DFT (PBEsol) predicts that Nb$_3$MoRu$_2$ in Cmmm has a K$_0$ of 250 GPa.

DFT (PBEsol) gives Sc$_3$RuGa$_2$AlZn$_2$ in Amm2 a K$_0$ of 100 GPa.

optPBE-vdW predicts that CdHg$_2$Se$_3$ in Cc has a K$_0$ of 42 GPa.

PET-OMat-S (machine-learned potential) predicts that V$_3$Fe$_4$Ga in Pmmm has a K$_0$ of 187 GPa.

MACE-MPA-0+D3(BJ) (machine-learned potential) predicts that Bi$_3$SbGe$_2$O$_{10}$ in P1 has a K$_0$ of 63 GPa.

Measurements on SnS2 (berndtite, P-3m1) find a bulk modulus of 29 GPa (single crystal, isothermal, linear P-V fit to 5 GPa, static compression). DFT (r2SCAN) predicts that SnS$_2$ in Fd-3m has a K$_0$ of 45 GPa.

PET-OMat-S (machine-learned potential) predicts that CoGe in R-3m has a K$_0$ of 146 GPa.

In experiments on CoAl (Pm-3m), the bulk modulus is 162 GPa (CsCl type). PET-OMat-S (machine-learned potential) gives CsCl-type CoAl a K$_0$ of 176 GPa.